First-principles data

formula & symmetry & theory & calculated band gap [eV] \\
\hline
ScTa$_{2}$Ru & #71 & v2-sregTM & 0.0 \\